compound; space group; case; functional; remark; result; lab value
HfZr4O; C2/c; (21-1) surface; DFT (r2SCAN); -; work function 3.31 eV; -
lanthanum(III) tungstate; Pbcn; -; hybrid DFT (HSE06); -; calculated band gap Eg 6.27 eV; -
double perovskite Sr2SmNbO6; -; -; DFT (r2SCAN); -; compression modulus 143 GPa; -
ScInS3; Cmc2_1; -; DFT (r2SCAN); -; "modulus of elasticity in shear 16 GPa; Young's modulus 40 GPa"; -
TiIrO4; Cmmm; interstitial Zn; DFT (r2SCAN); with the framework broken; interstitial zinc binding energy -0.26 eV; -
spinel zinc indate; -; -; a fit to the RPA's screening (on r²SCAN's bands); -; inverse screening radius 1.39 Å⁻¹; -
bismuth(III) azide; P-1; -; hybrid DFT (HSE06); -; "calculated Eg (direct) 3.24 eV; calculated band gap with SOC 2.64 eV"; -
Sr3Ga3SbSi2O14; P321; -; hybrid DFT (HSE06); -; formation energy from the elements -2.56 eV/atom; -
Au5Sn4; C2/m; no spin; r²SCAN+rVV10; -; formation energy from the elements -0.06 eV/atom; -
PrZnSbO; P4/nmm; (102) surface; DFT (r2SCAN); -; surface energy γ 0.58 J/m²; -
Ti4Ta2Nb5; P-1; (01-4) surface; DFT (r2SCAN); -; surface energy γ 2.09 J/m²; -
W3O8; Cmmm; neutral O vacancy; DFT (r2SCAN); -; change in net magnetic moment per vacancy 0.22 μ_B; -
tausonite (strontium titanium trioxide); -; -; DFT (r2SCAN); -; "density 5.11 g cm⁻³; cohesive energy 6.45 eV/atom"; density 5.1 g/cm³
tetraphosphorus octaoxide; C2/c; -; an optimally tuned hybrid (PBE-based); -; "calculated lowest direct band gap minus fundamental band gap from the optimally tuned hybrid 0.02 eV; optimally tuned αSR 44.2 %; mean-square spread of the Wannier orbital chosen for optimal tuning 1.86 Å²"; -
K2UOS3; Pnma; -; DFT (r2SCAN); -; formation energy from the elements -1.87 eV/atom; -
silicon monoselenide; Pnma; -; G0W0 from r²SCAN (with r²SCAN's spin-orbit coupling added); -; "calculated smallest direct gap from G0W0 with spin-orbit coupling 0.84 eV; calculated ΔEg (direct minus fundamental, SOC-corrected G0W0) 0.27 eV"; -